First-principles data

Formula; Space group; System; Theory; Remark; Result
cobalt aluminide (CoAl); Pm-3m; (110) antiphase boundary, R = 1/2[1-11], after in-plane sliding away from the ideal structure; LDA on r²SCAN geometries; the same calculation in r2SCAN missed its lab check; fault energy per unit area 1129 mJ/m²
rhenium (Re); P6₃/mmc; extrinsic (extra-plane) stacking fault on (0001); PBEsol on r²SCAN geometries; not checked against measurements; fault energy per unit area 376 mJ/m²
silicon carbide (SiC); P6₃mc; (0001) double Shockley stacking fault (6,2), 4H crystal, layers counted towards the silicon face in Zhdanov notation, mobile holes at 2×10²⁰ h⁺/cm³; DFT (r2SCAN); not checked against measurements; fault energy per unit area 0.5 mJ/m²
molybdenum disilicide (MoSi₂); I4/mmm; stacking fault on the (110) plane, displaced by 1/4[1-11], at an equibiaxial in-plane strain of 2% in compression; RPBE on r²SCAN geometries; the same calculation in r2SCAN missed its lab check; fault energy per unit area 359 mJ/m²
molybdenum (Mo); Im-3m; coherent (112) twin boundary, 2% biaxial compressive strain in the plane; LDA on r²SCAN geometries; not checked against measurements; fault energy per unit area 531 mJ/m²
copper (Cu); Fm-3m; coherent (111) twin boundary; PBEsol on r²SCAN geometries; not checked against measurements; fault energy per unit area 22.5 mJ/m²
germanium (Ge); P6₃/mmc; (0001) intrinsic stacking fault with ...ABABCACA... stacking; LDA on r²SCAN geometries; -; fault energy per unit area -81.0 mJ/m²
Cu₃Pt; Pm-3m; (111) CSF, 1/6[11-2] translation across the fault plane; RPBE on r²SCAN geometries; the same calculation in r2SCAN missed its lab check; fault energy per unit area 104 mJ/m²
aluminum antimonide (AlSb); F-43m; (110) antiphase boundary, after in-plane rigid-body translation from the ideal structure, 3% tensile strain normal to the plane, including work against the constant stress; PBEsol on r²SCAN geometries; not checked against measurements; fault energy per unit area 375 mJ/m²
InP; F-43m; intrinsic stacking fault on (111); LDA on r²SCAN geometries; -; fault energy per unit area 23.1 mJ/m²
I2 stacking fault on (0001) in a random wurtzite Ga0.75Al0.25N alloy; -; no segregation; DFT (r2SCAN); this method missed its lab check; γ_SF 70.1 mJ/m²
boron arsenide (BAs); F-43m; (110) antiphase boundary, electron-doped to 2×10²⁰ free carriers/cm³, after lateral sliding from ideal registry; DFT (r2SCAN); not checked against measurements; fault energy per unit area 289 mJ/m²